## monoclinic ordered Pb<sub>2</sub>TeBr<sub>1.5</sub>Cl<sub>0.5</sub> (space group Cm, #8)
rSCAN results
remark: doubtful: it includes the strain energy of another functional's geometry
enthalpy of mixing ΔH<sub>mix</sub> from the R-3m end members Pb<sub>2</sub>TeBr<sub>2</sub> and Pb<sub>2</sub>TeCl<sub>2</sub>: 0.756 meV per atom